crystal, case, theory, remark, Bader charge of Al (ground state) [e], "Bader charge of Al (with the core hole, counting its charge) [e]"
bare α-Al2O3(0001), "surface Al atom (bonded to 3 O, and to F of the adsorbate; 0.3 Å above the adsorbate-free surface's top heavy atom) beside reacted CF3COOH (split into C2F3O2 (on Al) and H (on O)), coverage 0.73 per nm²", r2SCAN on r2SCAN+rVV10 geometries, other products may be lower, 2.48, 2.96